First-principles data

TiSn2O6 (titanium tin oxide) [P-42_1m] by r²SCAN+rVV10 => modulus of rigidity 103 GPa, Young's modulus E 268 GPa